rev-vdW-DF2 predicts that HI(ads) → H(ads) + I(ads) on Al/Ni-terminated NiAl(110) with a preadsorbed I coverage of 7.5 nm⁻² (0.94 nm² surface supercell) (remark: the barrier may be too high, as the path starts above the reactants' lowest state; the layer rearranges into a higher form than its reference, and a lower one may exist) has an I-H bond length in the transition state (breaking bond) of 1.92 Å, a ν‡ (magnitude of the imaginary frequency, fixed slab) of 612 1/cm, a total net Bader charge of the adsorbed species in the TS geometry of -0.37 e and a zero-point vibrational energy correction to the forward reaction barrier of -0.08 eV.
rev-vdW-DF2 gives HI* → H* + I* on Cl-precovered Ir(111) (7.8 Cl/nm²) (1.03 nm² surface supercell) (remark: the search may have missed a lower arrangement of the layer) an I-H bond length in the transition state (breaking bond) of 1.74 Å, a ν‡ (magnitude of the imaginary frequency, fixed slab) of 443 1/cm, a total net Bader charge of the adsorbed species in the TS geometry of 0.27 e and a zero-point vibrational energy correction to the forward reaction barrier of -0.06 eV.
rev-vdW-DF2 gives the reaction HI* → H* + I* on Si-terminated Mo5Si3(110) an I-H bond length in the transition state (breaking bond) of 1.75 Å, a ν‡ (magnitude of the imaginary frequency, fixed slab) of 365 1/cm, a total net Bader charge of the adsorbed species in the TS geometry of 0.01 e and a zero-point vibrational energy correction to the forward reaction barrier of -0.05 eV.